Computed values

- gaseous Zr(C12H17)(C7H7) (C12H17 has SMILES C=C[CH-]C1=CCC2CC1C2(C)C, C7H7 has SMILES C1=CC=C[CH-]C=C1), from the crystal with space group P212121, 4 formula units per primitive cell, an ordered model of a disordered crystal: rev-vdW-DF2 dipole moment μ 2.37 D, mean Zr-C bond length 2.434 Å
- gas-phase reaction [In(tBu)3]2 → 2 In(tBu)3: PBE0-D3(BJ) (remark: the dimer is a loose pair) ΔH_diss at 298 K 40.1 kJ mol⁻¹, reaction entropy at 298 K and 1 bar 192 J/(mol K)
- Cd-substituted GaN (P63mc, Ga-site dopant fraction 2.78%, dopant concentration 1.2×10²¹ cm⁻³), periodically repeated neutral dopants, lattice constants fixed at the undoped r2SCAN values, no SOC: r2SCAN (remark: not checked against measurements; its carriers are neither clearly free nor bound; the valence band edge is ill-defined) ΔE_VBM (doped − undoped, lowest sublevel, minority spin) -0.182 eV, spectral weight of the lowest minority-spin level formed by the splitting of the top of the valence band 45 %, ΔE_VBM (doped − undoped, 2nd-lowest sublevel, minority spin) 0.296 eV, minority-spin spectral weight of the second-lowest VBM sublevel 51 %
- a-SiO₂ after densification, one HCl molecule, at one cell's limiting aperture, a ring window of 7 Si and 7 O atoms, centered 1.89 Å from the closest atom of the undeformed glass, nearest contact H–O 1.53 Å: transition-state theory on r²SCAN+rVV10 (remark: not checked against measurements; the glass is a bond-switching model; for the intact gas, which may also react with the glass; uncertain by an order of magnitude or more; a real film may be far more permeable) decadic logarithm of the gas permeability coefficient in mol·m⁻¹·s⁻¹·Pa⁻¹ for that cell at infinite dilution and 25 °C -59.3, decadic logarithm of the gas permeability coefficient in mol·m⁻¹·s⁻¹·Pa⁻¹ for that cell at infinite dilution and 200 °C -43.2, decadic logarithm of the gas permeability coefficient in mol·m⁻¹·s⁻¹·Pa⁻¹ for that cell at infinite dilution and 400 °C -35.1, decadic logarithm of the gas permeability coefficient in mol·m⁻¹·s⁻¹·Pa⁻¹ for that cell at infinite dilution and 900 °C -26.8
- β-Si3N4(0001) with 6.0 F and 6.0 NH per nm², etch step (*N)2(*NH)SiF + HF(g) + HF(g) → (*N)2SiF2···*NH2 + HF(g) (HF adding across the Si-N back bond (to *NH), with a second HF as the proton's relay), 1.50 nm² cell: RPBE//r²SCAN+rVV10 (remark: not checked against measurements) energy change on co-adsorbing the two unreacted molecules (negative means bound) -0.21 eV, reaction energy from separated reactants to separated products 0.78 eV, reaction energy from separated reactants to adsorbed products 0.73 eV, desorption energy of the gas-phase product 0.05 eV
- electron-attachment-induced cleavage of vapor-phase CFBr into neutral CF and the atomic bromine anion: CCSD(T)//ωB97X-D3(BJ) (remark: not checked against measurements) thermodynamic threshold (T = 0 K) -0.61 eV
- F diffusion in Mo toward the stepped (321) surface, 1.8 F atoms/nm², from the lowest-energy site at a depth of 2.15–4.3 Å to the lowest-energy site within 2.15 Å below the surface: rev-vdW-DF2 (remark: not checked against measurements) overall energy barrier without zero-point correction 0.25 eV, barrier zero-point correction ΔZPE -0.03 eV, preexponential factor A at 300 °C 7.9e+12 s⁻¹
- Cl dopant at the O site of amorphous In-Ga-O with cation ratio In:Ga = 3:1, in place of an O atom that was bonded to Ga at 1.81 and 1.99 Å and In at 2.10 Å, Fermi level at the bottom of the conduction band, with 1/2 Cl₂ and 1/2 O₂ as references: HISS (remark: a learned potential made the glass; not checked against measurements; one site in one model; the ion has left its site, so it's more like an interstitial near a neutral vacancy) formation energy at charge -1 2.91 eV
- Sc-doped wurtzite GaN (41.7% of cations replaced), dopants in full columns along [0001], relaxed lattice, Ga₂₈Sc₂₀N₄₈ simulation cell: r2SCAN (remark: not checked against measurements) ε_⊥^S (static, E ⊥ c) 10.98, static relative permittivity ε_r along c at constant strain 13.52
- formation of the GeF₂⁺/Cl⁻ ion pair in electron collisions with free GeF₂Cl molecules: CCSD(T)//ωB97X-D3(BJ) (remark: not checked against measurements) thermodynamic threshold (T = 0 K) 9.64 eV
- AlN (aluminum nitride) [No. 186], nitrogen recoil atom, wurtzite-type, 192-atom supercell at 0 K, one trajectory with recoil energy 22.6 eV, recoil atom 4-fold coordinated by Al, moving away from one bonding partner ~3° off their bond axis, 68° from head-on with a bonding partner, polar angle 106° from c, N atom 4.1 Å along the launch line and 1.4 Å off it: r²SCAN molecular dynamics final N_vac(Al) 0.00, final N_vac(N) 1, residual misplaced atom count (interstitial, shifted or anti-site) 2, like-atom replacement count 0.00, final PKA displacement 4.7 Å
- amorphous oxide of In and Zn in the atomic ratio 1:3, O atom (bonded to 1 In and 3 Zn at 1.94 to 2.11 Å), quenched sample no. 1, free of defects: HSE06 on r²SCAN geometries (remark: such values missed their lab check; a learned potential made the glass) ¹⁷O NMR quadrupolar coupling parameter C_Q 4.48 MHz